Calculated properties

When δ-AuSn (P63/mmc) (+2% biaxial strain in the (0001) plane, other dimensions held) is calculated with LAK, the mean density of states in a window of roughly ±0.2 eV centred on EF is 0.343 states/eV per atom, the mean magnitude of the group velocity on the Fermi surface is 11.59 10⁵ m/s, the strain energy is 6.934 meV per atom and the ⟨σ∥⟩ (tension positive) is 2.048 GPa.

We ran PET-OMat-S (machine-learned potential) on hexagonal ScV₂B₆ (P6/mmm) (42% unlike-species pairs, P6/mmm ordering) and found that its Debye temperature from elastic constants is 1125 K.

We ran r2SCAN on monoclinic ZrNbPd₂Si₄ (Pm) and found that its mean density of states in a window of roughly ±0.2 eV centred on EF is 0.324 states/eV per atom.

When GaAlAs2 (P63mc) is calculated with HSE06+D3(BJ), the calculated E_gap is 0.00 eV.

When rhombohedral Pt₆Al₈Si (R3̄) is calculated with PET-MAD-S 1.6 (machine-learned potential), the elastic stiffness constant C44 is 78.28 GPa, the Voigt-Reuss-Hill Poisson ratio ν_VRH is 0.281, the aggregate compressional wave velocity VP is 4.989 km s⁻¹, the polycrystalline transverse sound velocity is 2.751 km s⁻¹ and the Debye temperature from elastic constants is 363.1 K.

We ran PBEsol on monoclinic Al₅N₂Sb₃ (Cm) and found that its formation energy from the elements is -0.39 eV/atom.

We ran GFN1-xTB (tight binding) on tetragonal HfPd₈ (I4/mmm) (ε_[001] = +1%, uniaxial) and found that its strain energy is 0.383 meV per atom and its uniaxial normal stress (compression negative) is 0.736 GPa.

When orthorhombic Ag₉Li (Pmmm) is calculated with HSE06, the average volume per atom is 17.5 A^3/atom.

We ran SOGGA11 on trigonal FeC₆Ge₂N₆ (P3̄) (remark: doubtful: the cell's symmetry or starting geometry may have kept it from a lower structure) and found that its calculated E_gap is 3.94 eV.

We ran PBEsol on Mg2AgAu3Cu10 (Cm) and found that its average volume per atom is 13.9 A^3/atom.

When orthorhombic Cr₂NbVO₈ (Pmmm) (with the lattice vectors of Ti₂NbVO₈) is calculated with PBEsol, the mean nearest-neighbour distance is 1.960 angstrom and the average of the 6 shortest interatomic distances from the Cr site is 1.967 angstrom.

We ran PET-OMAD-S+D3(BJ) (machine-learned potential) on triclinic C₁₀H₁₀Cl₂HgN₆O₂ (P1̄) (under an applied pressure of 1.5 GPa) and found that its softest optical mode frequency at q = 0 (negative if unstable) is 24.38 cm-1.

We ran LDA on Hg2ZnTe3 (P-3m1) and found that its formation energy from the elements is -0.11 eV/atom.

We ran r2SCAN on monoclinic PbCr₂O₅ (P2₁/m) (remark: not the ground state) and found that its average volume per atom is 13.1 A^3/atom.

When orthorhombic Fe₄Se₅ (Cmcm) is calculated with r2SCAN (remark: not the ground state; doubtful: it relaxed to a cell whose proportions differ from the given one's by over 8%), the mean density of states in a window of roughly ±0.4 eV centred on EF is 0.743 states/eV per atom, the spin polarization P close to the Fermi level is -15.78 % and the maximum spin magnetic moment on a single atom is 3.483 Bohr magnetons.

When NbAu (P4/mmm) is calculated with PET-OMat-S (machine-learned potential), the bulk modulus B is 174 GPa.